Computed values

We ran RPBE at r2SCAN's lattice on the boron-titanium pair (BMg–TiMg) in magnesia (charge +3, Cs symmetry, local vibrational mode: the 2nd highest of 4) (remark: its lab check passed, but had no case like this) and found that its ν_harm is 1123 cm⁻¹.
When the band of the symmetric C-H stretch of CH3 bonded to Al (one mode per cell) at the reacting site after the step SiMe3* → SiMe2* + Me* (earlier: SiMe3(NMe2) dissociates at its bond to NMe2) on bare Al(111) (1.1 nm² cell) is calculated with r2SCAN+rVV10 (remark: such values missed their lab check in r2SCAN+rVV10; the product may have lower forms), the ν̃_harm is 2984 cm⁻¹, the band position with Morse anharmonic correction is 2853 cm⁻¹ and the harmonic frequency with H replaced by D is 2142 cm⁻¹.
When the band of the in-plane vibration of H bonded to three Mo (the lower in wavenumber of 2 such; one mode per cell) at the reacting site after the step H2S → SH* + H* (H2S dissociates at a bond to H) on (2×1)-O on Mo(110), 0.5 ML, threefold hollow adsorption (1.1 nm² cell) is calculated with rev-vdW-DF2 (remark: such values missed their lab check in r2SCAN+rVV10; the product may have lower forms), the ν̃_harm is 688 cm⁻¹.
When the silicon-nitrogen pair (Si_Al–N_i) in aluminium nitride (charge +1, Cs symmetry, local vibrational mode: the highest of 2, mainly a stretch of N-N) is calculated with DFT (r2SCAN), the ν_harm is 1343 cm⁻¹, the harmonic wavenumber after ¹⁴N → ¹⁵N isotopic substitution at the defect N atom is 1316 cm⁻¹, the harmonic vibrational frequency with silicon-30 substituted for the defect's silicon-28 atom is 1342 cm⁻¹ and the harmonic wavenumber ν̃ with one nitrogen-14 atom 1.36 Å from the defect's nitrogen replaced by nitrogen-15 is 1327 cm⁻¹.
When the band of the symmetric Co-N stretch of NH bonded to C and two Co (mixed with the motion of the slab's own bonds; one mode per cell) at the reacting site after the step aniline → NHPh* + H* (aniline dissociates at a bond to H) on pristine Co(0001) slab (0.8 nm² cell) is calculated with DFT-PBEsol (remark: such values missed their lab check in r2SCAN+rVV10; the product may have lower forms), the ν̃_harm is 349 cm⁻¹.
When the band of the Si-O stretch of OH bonded to Si (mixed with the motion of the slab's own bonds; 2 modes per cell) at the reacting site after the step O-HfI3* + H2O → O-HfI2(OH)* + HI (earlier: HfI4 binds at O-H and loses I as HI) on α-cristobalite SiO2(101) with 4.9 single silanols per nm² (1.6 nm² cell) is calculated with r2SCAN+rVV10 (remark: such values missed their lab check in r2SCAN+rVV10; the product may have lower forms), the intensity-weighted average harmonic wavenumber is 979 cm⁻¹ and the harmonic frequency with H replaced by D is 954 cm⁻¹.
We ran rev-vdW-DF2 on the band of the symmetric C-H stretch of CH3 bonded to C (3 modes per cell) at the reacting site after the step Si-H* + Hf(NEtMe)4 → Si-Hf(NEtMe)3* + HNEtMe on dimerized 2×1 (100) surface of Si0.5Ge0.5 with one hydrogen atom chemisorbed on each dimer atom (1.2 nm² cell) (remark: one random arrangement of the alloy; the product may have lower forms) and found that its intensity-weighted average harmonic wavenumber is 2938 cm⁻¹.
When the band of the bend of CH bonded to two C and Si (mixed with the C-C stretch of CH bonded to two C; the 2nd highest in wavenumber of 3 such; one mode per cell) at the reacting site after the step Si-H* + CoCp2 → Si-C5H5* + CoH(C5H5) on Si(100)-(2×1) with the dangling bond of each dimer atom saturated by H (1.2 nm² cell) is calculated with DFT-PBEsol (remark: the product may have lower forms), the ν̃_harm is 975 cm⁻¹.
We ran PBEsol at r2SCAN's lattice on the silicon-fluorine pair (Si_Ga–F_i) in gallium(III) nitride (charge 0, Cs symmetry, local vibrational mode: the highest of 10 found about its light atoms) (remark: further local modes may be missing) and found that its ν_harm is 821 cm⁻¹.
When the band of the C-H stretch of CH bonded to two C, Pt and Ru (4 modes per cell) at the reacting site after the step Pt(MeCp)Me3 → C9H15Pt* + H* (Pt(MeCp)Me3 dissociates at a C-H bond of the ring's methyl) on pristine Ru(0001) slab (1.0 nm² cell) is calculated with rev-vdW-DF2 (remark: such values missed their lab check in r2SCAN+rVV10; the product may have lower forms), the intensity-weighted average harmonic wavenumber is 3091 cm⁻¹.
We ran RPBE at r2SCAN's lattice on the carbon-vacancy pair (CAs–VAs) in aluminium arsenide (charge 0, Cs symmetry, local vibrational mode: the highest of 11 found about its light atoms, mainly a stretch of Al-C) (remark: the defect has a further local mode, which wasn't calculated) and found that its ω_harm (64-site cell, 1 k-point) is 693 cm⁻¹.
We ran r2SCAN+rVV10 on the band of the symmetric N-H stretch of weakly hydrogen-bonded NH2 bonded to Hf and Si (one mode per cell) at the reacting site before the step N-H* + N-HfCl3* → (N)2HfCl2* + HCl (earlier: HfCl4 binds at N-H and loses Cl as HCl) on β-Si3N4(0001) covered with NH2 (6.0 nm⁻²) and NH (6.0 nm⁻²) (1.5 nm² cell) (remark: such values missed their lab check in r2SCAN+rVV10) and found that its ν̃_harm is 3458 cm⁻¹ and its harmonic frequency with H replaced by D is 2501 cm⁻¹.